Computed values

compound  symmetry  system  method  remark  result
trigonal MgNaSbCl₆  P312  -  MACE-MPA-0+D3(BJ) (machine-learned potential)  -  elastic stiffness constant C44 10.16 GPa; Voigt-Reuss-Hill Poisson ratio ν_VRH 0.298; aggregate compressional wave velocity V_P 3.748 km/s; transverse elastic wave velocity in the polycrystal 2.012 km/s; elastic Debye temperature θ_D 226.6 K
tetragonal Zn₂N  P4₂/mnm  -  PET-OMat-S (machine-learned potential)  -  elastic stiffness constant C44 20.19 GPa; Voigt-Reuss-Hill Poisson ratio ν_VRH 0.330; aggregate compressional wave velocity V_P 4.939 km/s; transverse elastic wave velocity in the polycrystal 2.487 km/s; elastic Debye temperature θ_D 352.5 K
trigonal AlWV  P3m1  -  MACE-MPA-0 (machine-learned potential)  -  elastic stiffness constant C44 59.58 GPa; Voigt-Reuss-Hill Poisson ratio ν_VRH 0.341; aggregate compressional wave velocity V_P 5.705 km/s; transverse elastic wave velocity in the polycrystal 2.801 km/s; elastic Debye temperature θ_D 382.4 K
Ni4Cd3Al  I4/mmm  on the lattice of Pd4Cd3Al  MACE-MPA-0 (machine-learned potential)  -  elastic stiffness constant C44 33.27 GPa; Voigt-Reuss-Hill Poisson ratio ν_VRH 0.309; aggregate compressional wave velocity V_P 3.273 km/s; transverse elastic wave velocity in the polycrystal 1.722 km/s; elastic Debye temperature θ_D 223.7 K
trigonal InScPo₂  P-3m1  -  PET-MAD-S 1.6 (machine-learned potential)  -  elastic stiffness constant C44 33.18 GPa; Voigt-Reuss-Hill Poisson ratio ν_VRH 0.196; aggregate compressional wave velocity V_P 3.018 km/s; transverse elastic wave velocity in the polycrystal 1.855 km/s; elastic Debye temperature θ_D 188.6 K
tetragonal CuPdHf  I4mm  -  PET-OMat-S (machine-learned potential)  -  elastic stiffness constant C44 59.88 GPa; Voigt-Reuss-Hill Poisson ratio ν_VRH 0.329; aggregate compressional wave velocity V_P 4.331 km/s; transverse elastic wave velocity in the polycrystal 2.187 km/s; elastic Debye temperature θ_D 288.9 K
tetragonal Na₂CsPO₄  I-42m  in the CsNa₂VO₄ lattice  PET-MAD-S 1.6 (machine-learned potential)  -  elastic stiffness constant C44 11.44 GPa; Voigt-Reuss-Hill Poisson ratio ν_VRH 0.300; aggregate compressional wave velocity V_P 4.079 km/s; transverse elastic wave velocity in the polycrystal 2.181 km/s; elastic Debye temperature θ_D 284.1 K
tetragonal Al₄NiPtRu₂  P4mm  in the Ru₂CoNiAl₄ lattice  MACE-MPA-0 (machine-learned potential)  -  elastic stiffness constant C44 124.9 GPa; Voigt-Reuss-Hill Poisson ratio ν_VRH 0.315; aggregate compressional wave velocity V_P 6.612 km/s; transverse elastic wave velocity in the polycrystal 3.439 km/s; elastic Debye temperature θ_D 490.4 K
cubic SnNiLuLi  F-43m  -  GGA-PBEsol  -  elastic stiffness constant C44 78.22 GPa; Voigt-Reuss-Hill Poisson ratio ν_VRH 0.214; aggregate compressional wave velocity V_P 4.484 km/s; transverse elastic wave velocity in the polycrystal 2.703 km/s; elastic Debye temperature θ_D 351.8 K
tetragonal InPu₂Si  P4/mmm  -  r²SCAN  not the ground state; doubtful  elastic stiffness constant C44 58.65 GPa; ω_max(Γ) of the simulation cell 241.4 cm⁻¹; Voigt-Reuss-Hill Poisson ratio ν_VRH 0.309; aggregate compressional wave velocity V_P 3.000 km/s; transverse elastic wave velocity in the polycrystal 1.578 km/s; elastic Debye temperature θ_D 182.7 K
LiNbRhTl  F-43m  -  GGA-PBEsol  -  elastic stiffness constant C44 78.56 GPa; Voigt-Reuss-Hill Poisson ratio ν_VRH 0.330; aggregate compressional wave velocity V_P 4.598 km/s; transverse elastic wave velocity in the polycrystal 2.314 km/s; elastic Debye temperature θ_D 308.2 K
tetragonal AlMo₅Ti₄  P4/mmm  -  PET-OMat-S (machine-learned potential)  -  elastic stiffness constant C44 14.23 GPa; Voigt-Reuss-Hill Poisson ratio ν_VRH 0.422; aggregate compressional wave velocity V_P 5.216 km/s; transverse elastic wave velocity in the polycrystal 1.917 km/s; elastic Debye temperature θ_D 258.2 K